First-principles data

When wurtzite AlN doped with 8.33% La on the cation sites ((0001)-oriented film at -3% biaxial strain, single Al₄₄La₄N₄₈ special quasirandom structure, lowest unconstrained polarization-switching path found for 48 formula units) is calculated with r2SCAN+rVV10 (remark: not checked against measurements), the switching barrier is 58.5 meV per formula unit.
When H2O adsorbed on a full inhibitor layer of 2,2,6,6-tetramethyl-3,5-heptanedione (enol) (bound by Hthd + OH* → C11H19O2* + H2O; 1.4 per nm²) on amorphous SiO₂ with 4.1 OH/nm² (1.45 nm² periodic slab model) is calculated with rev-vdW-DF2//r2SCAN+rVV10 (remark: r2SCAN+rVV10 missed its lab check on layers' densities and losses; one patch of a glass that a learned potential made; the reference surface relaxed to a lower form; the slab has a lower form), the molecular adsorption energy (negative if bound) is -0.40 eV.